Simulation summary

Compound; Symmetry; Case; Functional; Remark; Result
Sn2GeTa4O13; P1; -; GGA-PBEsol; -; "mass density 6.99 g/cm^3; energy above the lowest-energy combination of other phases 8 meV per atom"
CrRu5B12; P-62m; -; r²SCAN; -; "mass density 7.30 g/cm^3; energy above the lowest-energy combination of other phases 1 meV per atom; cohesive energy of the solid 6.39 eV per atom; N(EF) 0.21 per eV per atom"
cubic Sn6SiO8 (110); F-43m, No. 216; -; r²SCAN; -; surface energy σ 0.44 J m-2
tetragonal Li2MnF4; P4122, No. 91; -; r2SCAN+U; the magnetic order is undecided; "max. atomic moment 4.21 Bohr magnetons; volume magnetization μ0M 0.77 T; energy advantage of parallel spin alignment over the best alternative arrangement 0.0 meV per magnetic atom"
orthorhombic MoSb2O6; Aea2, No. 41; -; r²SCAN; -; computed band gap Eg 1.90 eV
Cu2AuVSe4; P-3m1; (10-11) surface; r²SCAN; -; surface energy σ 0.37 J m-2
tetragonal Na2InIrS4; P4122, No. 91; -; r²SCAN; -; enthalpy of formation -0.97 eV per atom
tetragonal Zr5Te4; I4/m, No. 87; -; r²SCAN; -; enthalpy of formation -0.96 eV per atom
orthorhombic Cs2SnTe4 (101); Pnma, No. 62; -; r2SCAN+rVV10; -; ionization potential 4.23 eV
tetragonal Cu2Au2TiS4; P42/mcm, No. 132; -; MPB, on r2SCAN+rVV10 with the gap of HSE06; -; minimum center-to-center spacing of two waveguides at a wavelength of 1310 nm 1253 nm
trigonal RePt2; P-3m1, No. 164; -; DFT-LDA; -; enthalpy of formation -0.08 eV per atom
tetragonal YIn2; I41/amd, No. 141; -; r2SCAN, Reuss's bound at 300 K; -; r2SCAN Reuss-averaged bulk modulus at 300 K 55.9 GPa
MgNb2O4; Pmma; -; r2SCAN+rVV10; -; average volume per atom 11.0 A^3/atom
monoclinic MgCd2ZnSb4; Pc, No. 7; temperature: 600, bands: hse06, carriers: holes, doping: 19; AMSET without the carriers' screening of phonons (r2SCAN's bands fitted to HSE06's, with spin-orbit coupling); -; "AMSET hole drift mobility at T = 600 K 88 cm²/Vs; AMSET hole mobility along the second-best axis at 600 K 53 cm²/Vs; relative contribution of polar optical phonons to hole scattering in the pure crystal at 600 K 97 %; polar optical phonon scattering rate of holes in the pure crystal at 600 K 52.2 per ps; hole mobility at p = 10¹⁹ cm⁻³ and 600 K (AMSET) 79 cm²/Vs; hole conductivity σp from AMSET (10¹⁹ holes/cm³, 600 K) 126 S/cm"
ErSCl; Pmmn; -; r2SCAN+rVV10; -; bulk modulus K 32 GPa
Na4B5C5; C2/m; -; r²SCAN; -; enthalpy of formation -0.10 eV per atom
Sr2AgO3; Cmcm; -; r2SCAN+rVV10; -; average volume per atom 15.4 A^3/atom
Mg(XeF2)2(BF4)2; Fdd2; -; r2SCAN+rVV10; -; average volume per atom 15.8 A^3/atom
tetragonal Sr3LaAgMn2O9; I4mm, No. 107; -; r2SCAN+U; -; bulk modulus K 135 GPa
tetragonal BaRu4O8; I4/m, No. 87; double counting: following, bands: r2scan, kelvin: 600; r2SCAN+DMFT at 600 K; -; change in resistivity ρ on lowering the assumed scattering rate from Γ to Γ/10 59 %
NaCaI3; R3c; -; r²SCAN; -; average volume per atom 39.4 A^3/atom
TaRhGe; F-43m; -; HSE06 with spin-orbit coupling where it matters, over all directions; -; CBM effective mass 0.32 m_0
trigonal ZnGa2ON2 (11-21); P3m1, No. 156; -; r²SCAN; may be polar; surface energy σ 2.00 J m-2
monoclinic SbBrF2; P21/c, No. 14; -; r2SCAN+D4; -; "mass density 4.57 g/cm^3; energy above the lowest-energy combination of other phases 17 meV per atom"